Computed values

At the r²SCAN level, monoclinic FePtMn3Ni3 (space group Pm) (remark: doubtful: it includes the strain energy of another functional's geometry) shows a ΔE_mix vs. P-6m2 FePtNi6 and P-6m2 FePtMn6 of -299.8 meV/atom.